DFT results

r²SCAN gives the (100) surface of Mg3Hg2Se5 (space group I-4m2) (4.3 Å film) a computed smallest valence-to-conduction band gap at the same k-point of 1.889 eV. HSE06 gives La2PAs (space group R-3m) (remark: doubtful: the gap is so narrow that the bands may be crossed or inverted) a computed bandgap energy of 0.1 eV. r²SCAN gives Sc2TiMnSi2 (space group P-4m2) (remark: doubtful) an average DOS within approximately ±0.4 eV of the Fermi level of 0.603 states/eV per atom, a spin polarization near the Fermi level of -17.86 % and a largest local spin magnetic moment μ_spin of 3.181 μB. optB88-vdW gives a neutral strontium vacancy defect (Vac_Sr) in Nb4Sr3O12 (space group Im-3) (supercell of 38 atoms) an average DOS within approximately ±0.4 eV of the Fermi level of 0.151 states/eV per atom. r²SCAN predicts that a bromine dopant on an iodine site (Br_I) (site 1 of 2) in a sheet of ZrI2 (sublattice concentration 1/24) has a CBM depth below vacuum of 3.8 eV. HSE06 predicts that a RuTi3(110) slab (space group Fm-3m) (film 11.0 angstroms in thickness) (remark: doubtful: the cells may be in different spin or electronic states, so their differences needn't come from the stated change) has an average DOS within approximately ±0.2 eV of the Fermi level of 0.414 states/eV per atom, a spin polarization near the Fermi level of 6.41 % and a largest local spin magnetic moment μ_spin of 1.593 μB. rev-vdW-DF2 gives Bi5SbTe9 (space group Cm) a ΔH_f of -0.2 eV per atom. HSE06 gives a tungsten dopant on a chromium site (W_Cr) in Mn3CrV4 (space group P4/mmm) (sublattice concentration 1/4) (remark: doubtful: the average over energy may be far from the value at the Fermi level itself, and can even change the other way) an average DOS within approximately ±0.4 eV of the Fermi level of 0.369 states/eV per atom.